Simulation summary

formula & space group & theory & remark & result \\
\hline
MgTaF$_6$ & C2/m, monoclinic & r2SCAN & - & μ_Ta 0.40 μ_B \\
La$_2$Pd$_3$Zn$_6$ & P$\bar{6}$2m, hexagonal & r2SCAN & - & number of 3d electrons per zinc atom in filled states 10; occupied Zn 3d band center relative to the Fermi level -7.46 eV \\
Hf$_2$CrFe$_3$ & R$\bar{3}$m, rhombohedral & r2SCAN & metallic, and in good metals electrons carry most of the heat & B/G 1.85; longitudinal wave velocity 4.76 km s⁻¹; transverse sound velocity 2.67 km s⁻¹; average acoustic velocity 2.97 km s⁻¹; Debye temperature 363 K; κ$_{min}$ 0.94 W/mK \\
K3SrIn3I8 & R-3m & r2SCAN+rVV10 & - & energy above the convex hull 45 meV/atom; E$_{coh}$ per atom 2.85 eV/atom; density 3.86 g/cm³; spin-orbit-corrected formation energy per atom -1.217 eV/atom \\
Zr5Sn & Cmmm & r2SCAN & - & worst-axis ρ$_{0λ}$ 25.1 ×10⁻¹⁶ Ω m² \\
La$_2$MgGaN & P4/mmm, tetragonal & r2SCAN & - & average atomic basin volume of lanthanum from Bader analysis 23.9 Å³; average atomic basin volume of magnesium from Bader analysis 8.4 Å³; average atomic basin volume of gallium from Bader analysis 39.8 Å³; average atomic basin volume of nitrogen from Bader analysis 17.8 Å³ \\
Tm(SeO$_3$)F & P2$_1$/c, monoclinic & r2SCAN & - & E(VB) − E(VB−1) 0.00 eV \\
Sr$_3$Ag$_4$In$_4$ & Immm, orthorhombic & r2SCAN & - & average atomic basin volume of strontium from Bader analysis 21.2 Å³; average atomic basin volume of silver from Bader analysis 29.6 Å³; average atomic basin volume of indium from Bader analysis 29.8 Å³ \\
TlAg2CoF8 & P2/m & r2SCAN+U & - & formation energy from the elements -1.78 eV/atom \\
Ta$_4$Nb$_2$W$_5$ & P$\bar{1}$, triclinic & r2SCAN & - & DOS(E$_F$) 0.82 per eV per atom \\
Hf$_3$CoPd$_2$Al$_3$ & P$\bar{6}$2m, hexagonal & r2SCAN & - & nearest-neighbour Co–Al distance 2.45 Å; nearest-neighbour Pd–Al distance 2.72 Å; nearest-neighbour Hf–Co distance 2.78 Å \\
K₂PdPtO₄ & Amm2, No. 38 & r2SCAN shifted to the HSE06 gap & - & a-axis refractive index at 589 nm 1.90; b-axis refractive index at 589 nm 1.66; index of refraction along c at a wavelength of 589 nm 2.17 \\